Computed values

r2SCAN with spin-orbit coupling gives PbGe3Se4 in #6 a spin splitting at the valence edge in r2SCAN of 58 meV, a spin splitting at the conduction edge in r2SCAN of 264 meV, a linear coefficient of the conduction edge's spin splitting in r2SCAN of 1.08 eV Å, a share of Rashba's pattern in the conduction edge's spins in r2SCAN of 11 % and a share of the conduction edge's spins on one axis in r2SCAN of 79 %.
r2SCAN+rVV10 predicts that LuNi4B (lutetium nickel boride) in #191 has an elongation of the equilibrium shape of 1, a flatness of the equilibrium shape of 1.02, a share of the equilibrium shape on its main form of face of 28.2 %, a mean surface energy of the equilibrium shape of 2.56 J/m², a formation energy of a 5 nm particle of -0.258 eV per atom and a sphericity of the equilibrium shape of 0.98.
HSE06 predicts that LaMo2SbO9 in #15 has a formation energy of -2.24 eV per atom.
r2SCAN gives a bromine interstitial in scheelite-type yttrium vanadate in #88 a volume that one added Br atom takes up of 21.6 Å³ and a change of the cell's net moment with one Br atom added of 1 μB.
r2SCAN+rVV10 gives ZnGa2SiP4 in #121 a shear modulus of 59 GPa and a Young's modulus of 145 GPa.
r2SCAN+rVV10 gives NiHfBr6 (nickel hafnium bromide) in #163 a net magnetic moment of 0.00 μB per atom.
r2SCANh gives LiLa12Ag3Ge4S28 in P3 a density of 4.75 g/cm³ and an energy above competing phases of 7 meV/atom.
r2SCAN+DMFT at 600 K with a fixed double counting, paramagnetic predicts that beta-Mn3Al9Si (double counting: fixed, kelvin: 600) has a paramagnet's gap by DMFT of 0.0 eV.
the study of adsorption in HSE06+D4 (starting from r2SCAN's structures) predicts that the (201) surface of Mo3B2 (molybdenum boride) in #127 has an adsorption energy of H by HSE06+D4 of -1.01 eV.
band alignment (HSE06, as a correction to r2SCAN) gives the LaHfSbO6 (0001) surface in #149 (atoms: as cut, against: SiC) a barrier for electrons from cubic SiC by HSE06 of 6.31 eV, a barrier for holes from cubic SiC by HSE06 of -3.27 eV and a limiting barrier from cubic SiC by HSE06 of -3.27 eV.
r2SCAN+rVV10 gives dicesium telluride in #225 a shear modulus of 4 GPa and a Young's modulus of 10 GPa.
r2SCAN+rVV10 gives RbCuSe4 (rubidium copper selenide) in #19 a shear modulus of 14 GPa and a Young's modulus of 34 GPa.